Au3In5Sn, (010) film, about 14 Å thick ({110} on the underlying cubic axes), with Al for the outermost In; PBEsol; theoretical VBM–CBM gap: 0.00 eV
Sr2Ba2Sb2O (I4/mmm), bismuth on the antimony site, 1 in every 10 substituted; r²SCAN; substitutional energy: 0.35 eV
AgLaSeTe (P2_1/c), neutral tellurium antisite on the selenium site, relative to the pure elements, supercell of 32 atoms; PBEsol; ΔE_f: 0.90 eV
SrRbCl2Br (P4/mbm), (100) face, thickness t = 11.4 Å; sX-LDA; conduction band minimum below the vacuum level: 2.47 eV
zincblende Si0.5Ge0.5, sodium on the silicon site, 1 in every 27 substituted; HSE06 (remark: doubtful); total spin magnetic moment of the cell: 1 μ_B
ZnMgHg2Cd4Te8 (P1); PET-OMat-S+D3(BJ) (machine-learned potential); G_H: 12.77 GPa; Young's modulus E in the Hill approximation: 34.62 GPa; highest Γ-point phonon frequency of the simulation cell: 258.3 1/cm; mixing energy relative to Cd2HgZnTe4 and Cd2HgMgTe4 in the Cm structure: 0.414 meV per atom; ν (Hill average): 0.355; longitudinal wave speed c_L in a polycrystal: 3.070 km s⁻¹
SrO6Br2 (Cc), nitrogen on the oxygen site (site 6 of 6), 1 in every 24 substituted; DD-RSH-CAM (remark: doubtful); theoretical largest spacing between adjacent energy levels near the Fermi level: 5.251 eV
ordered Mg0.25Zn0.75La (Pmmm), strontium on the lanthanum site (next to 6 La, 2 Mg and 6 Zn), 1 in every 16 substituted; HSE06; mean density of states in a window of roughly ±0.4 eV centred on E_F: 0.813 states/eV per atom
BaN3Cl (P21/m), (010) surface, 4.4 Å film; r²SCAN+SOC (remark: doubtful: it includes the strain energy of another functional's geometry); E_surf: 0.30 J/m2
Zn3Pt (I4/mmm), (100) face, thickness t = 9.3 Å; PBEsol; E_surf: 1.55 J/m2
CrU2N3 (Immm), sulfur on the nitrogen site (next to 2 Cr), with 16.7% sulfur; PBEsol; mean density of states in a window of roughly ±0.4 eV centred on E_F: 1.466 states/eV per atom; degree of spin polarisation around E_F: 31.25 %; total spin magnetic moment of the cell: 3.946 μ_B; maximum local spin moment: 0.879 μ_B
ZrBaGeO5 (C2/c), bismuth on the germanium site, 1 in every 4 substituted; HSE06; lattice constant a: 7.277 Å; unit-cell edge length b: 9.662 Å; lattice parameter c: 7.760 Å; ⟨d⟩ from the doped site to its 4 NNs: 2.086 Å; atomic volume change ΔΩ/Ω_0: 3.639 %
Fe2PdNi2 (P4/mbm), (100) surface, 13.5 Å film; PBEsol; E_surf: 2.22 J/m2
ScIn2Se4 (R-3m), sheet, 1 layer; HSE06+D3(BJ); workfunction: 3.81 eV
hexagonal HoH3O3; HSE03; theoretical largest spacing between adjacent energy levels near the Fermi level: 5.042 eV; theoretical E_gap (HOMO-LUMO): 5.042 eV; maximum local spin moment: 3.943 μ_B
Pt3Rb2Se4 (Fmmm); WC; theoretical largest spacing between adjacent energy levels near the Fermi level: 0.939 eV; theoretical E_gap (HOMO-LUMO): 0.939 eV
NiPdPtMo (P4mm); PBEsol; lattice constant a: 2.716 Å; lattice parameter c: 7.452 Å
BaRh2Sn (P63/mmc), (10-10) surface, 3.9 Å film; r²SCAN; theoretical VBM–CBM gap: 0.00 eV
CrTi3N4 (R-3m), (11-20) face, thickness t = 4.5 Å; PBEsol; mean density of states in a window of roughly ±0.2 eV centred on E_F: 0.602 states/eV per atom; degree of spin polarisation around E_F: 22.34 %; maximum local spin moment: 1.633 μ_B
NaBS2 (R-3c), antimony on the sulfur site (2-fold site), 1 in every 24 substituted; vdW-DF-C09; total spin magnetic moment of the cell: 1 μ_B; maximum local spin moment: 0.581 μ_B
In3Ga2As4Sb (R3m), (11-20) surface, 4.2 Å film; r²SCAN; mean nearest-neighbour distance: 2.503 Å; vertical distance between the film's topmost and bottommost nuclei: 3.296 Å; shortest interatomic distance: 2.393 Å
Co2VTa3 (Fmm2); MACE-MPA-0 (machine-learned potential); volume: 15.0 Å^3/atom
Mn2Co8Al3In3 (Pm); HSE06 (remark: doubtful: it includes the strain energy of another functional's geometry); heat of formation: -0.13 eV atom⁻¹
MnBa2O3 (C2/c), rubidium on the barium site (site 2 of 2), 1 in every 8 substituted; HSE06 (remark: not the ground state); substitutional energy: 2.33 eV
ZnMg2Cd3Se5Te (Cm); PBEsol; electron band mass: 0.10 m0
La4Ni3O8 (I4/mmm), Cl substituting for Ni (site 2 of 2), 1 in 6; r²SCAN+rVV10; mean density of states in a window of roughly ±0.4 eV centred on E_F: 0.200 states/eV per atom; degree of spin polarisation around E_F: -45.26 %; total spin magnetic moment of the cell: 3.499 μ_B; maximum local spin moment: 1.447 μ_B
Cu3Au (Pmmm), (110) face, thickness t = 8.6 Å; HSE06; mean density of states in a window of roughly ±0.2 eV centred on E_F: 0.233 states/eV per atom
CsRb3Ir2Cl2Br10 (Pmm2); r²SCAN; mean density of states in a window of roughly ±0.4 eV centred on E_F: 0.535 states/eV per atom; degree of spin polarisation around E_F: -53.33 %; maximum local spin moment: 0.619 μ_B; mixing energy relative to Cs2IrClBr5 and Rb2IrClBr5 in the I4mm structure: 0.379 meV per atom
AlCr4AgS8 (F-43m), neutral aluminum antisite on the chromium site, simulation box of 28 atoms; r²SCAN+rVV10 (remark: not the ground state); total spin magnetic moment of the cell: 21 μ_B; maximum local spin moment: 2.892 μ_B
hcp Ru, (10-11) face, thickness t = 8.2 Å; HSE06; mean density of states in a window of roughly ±0.2 eV centred on E_F: 0.871 states/eV per atom
MoNb4, (110)-oriented slab, approximately 10 Å thick, {310} in cubic notation; r²SCAN; workfunction: 3.69 eV
HfSeTe (Pm), 2D sheet, 2-layer slab; HSE12s (remark: doubtful); conduction band minimum below the vacuum level: 4.84 eV